Calculated properties

[DD-r2SCAN] 4H-SiC, H–N defect pair (H_i–N_i), lowest-energy configuration for each charge state (remark: not checked against measurements): (+1/0) level relative to the valence band maximum = 0.72 eV, d(ET − EV)/dp, +1/0 level = 5 meV/GPa, d[EC − ε(+1/0)]/dP = -2 meV/GPa
[HSE06] monoclinic HfO2, As atom occupying an O lattice site (As_O), O sublattice position coordinated by 3 Hf atoms, mean separation 2.08 Å, total spin magnetization 0 μB (charge state +7), 1 μB (charge state +6) (remark: it has rearranged away from the named sites; one charge is never the lowest (negative U); an unsure charge correction): (+7/+6) level relative to the valence band maximum = 2.14 eV, (+7/+6) level's depth below the conduction band minimum = 3.58 eV
[HISS] Si, Pt–Zn defect pair (Pt_Si–Zn_Si), total magnetization (μB): 0 for q = 0, 1 for q = -1 (remark: this method missed its lab check): (0/-1) level relative to the valence band maximum = 1.06 eV, (0/-1) level's depth below the conduction band minimum = 0.36 eV
[r2SCAN with HSE06 band edges] monoclinic ZrO2 (P21/c), Li on Zr's site (remark: an unsure finite-size correction; the host's gap may be too narrow; the carriers probably lie mostly on the host's atoms): (-1/-3) level relative to the valence band maximum = 1.58 eV, (-1/-3) level's depth below the conduction band minimum = 3.63 eV
[r²SCAN] GaN, B–N defect pair (B_Ga–N_i), lowest-energy configuration for each charge state (remark: not checked against measurements): (+1/0) level relative to the valence band maximum = 0.95 eV, d(ET − EV)/dp, +1/0 level = -9 meV/GPa, d[EC − ε(+1/0)]/dP = 44 meV/GPa
[HSE06] β-Si3N4, Pd atom occupying a Si lattice site (Pd_Si), total magnetization (μB): 2 for q = -2, 1 for q = -3: (-2/-3) level relative to the valence band maximum = 4.01 eV, (-2/-3) level's depth below the conduction band minimum = 1.75 eV
[r2SCAN+rVV10] Ru substitutional at the Mo site of freestanding single-layer 2H-MoS2 (remark: such values missed their lab check): (+2/+1) level relative to the valence band maximum = -0.17 eV, (+2/+1) level's depth below the conduction band minimum = 1.94 eV, ε(+2/+1) − E_vac = -6.33 eV, (+1/0) level relative to the valence band maximum = 0.74 eV, (+1/0) level's depth below the conduction band minimum = 1.03 eV, ε(+1/0) − E_vac = -5.42 eV
[r2SCAN+rVV10 + SOC] Li interstitial within a freestanding 2H-WSe2 monolayer (remark: the same atoms are lower as another defect; such values missed their lab check): (0/-1) level relative to the valence band maximum = 1.08 eV, (0/-1) level's depth below the conduction band minimum = 0.33 eV, ε(0/-1) − E_vac = -4.01 eV, (-1/-2) level relative to the valence band maximum = 1.90 eV, (-1/-2) level's depth below the conduction band minimum = -0.49 eV, ε(-1/-2) − E_vac = -3.19 eV